a-InGaZnO4 (low density, 5.53 g/cc), O atom (neighbours Ga at 1.94 Å (which has 5 O), Zn at 2.01 Å (4 O), In at 2.12 Å (5 O), In at 2.20 Å (5 O); 3.3 Å from the defect) at interstitial H (charge -1; as H on metal; nearest metals Zn at 1.6 Å, Zn at 1.7 Å, In at 3.2 Å, In at 3.4 Å and Zn at 3.4 Å) / HSE06 ΔSCF on r2SCAN geometries (remark: not checked against measurements; a learned potential made the glass; usually not the lowest form at this charge; without the cell's charged background, about 0.2 eV higher per unit of positive charge) / O 1s BE shift vs. mean O BE of the defect-free film: -0.06 eV